Re₃Co₅ [Pmm2], (010) in-plane biaxial strain of +2.4%
functional: PET-OMat-S (machine-learned potential)
energy relative to the unstrained cell: 17.54 meV/atom
mean in-plane stress, positive in tension: 8.870 GPa